{"compound": "zincblende boron nitride", "system": "Mg at the B position, charge state +1, 2 unpaired electrons", "method": "DFT-r2SCAN", "remark": "rough, as its spin state depends on the k-points; sensitive to a small gap between the defect's levels", "radial force constant of the shortest Mg–N pair [eV/Å²]": 20.9, "bond-stretching force constant between magnesium and each of its 2nd to 4th closest nitrogen atoms [eV/Å²]": 16.1}